Computed values

r2SCAN on HSE06 geometries run on monoclinic HfO2 (space group #14), Rh_Hf defect, charge +2, spin 3/2, about C1 symmetry, nucleus: O with 1 Rh at 1.90 Å and 2 Hf at 2.13 Å, 1.9 Å from the atom with the most spin (remark: a lower, rearranged state exists) finished: nuclear quadrupole coupling constant of ¹⁷O = -5.95 MHz, spin density integrated over the atom's Voronoi cell = 0.126 electrons